formula & case & functional & remark & isotropic hf interaction constant a of ⁶⁹Ga [MHz] & anisotropic part (A∥ − a$_{iso}$)/2 of the ⁶⁹Ga hyperfine interaction [MHz] \\
\hline
hexagonal gallium mononitride & complex formed by F at an interstitial site and Zn at the Ga position, charge -1, spin 1/2, about Cs symmetry, nucleus: Ga with 4 N at 1.89 to 1.96 Å, 1.89 Å from the atom with the most spin & PBEsol on HSE06 geometries & the isotropic part lacks core polarization & -84.8 & 2.21 \\